Simulation summary

Sr3Zn3Ga (C2/m)
functional: DFT-r2SCAN
ΔE_f: -0.29 eV per atom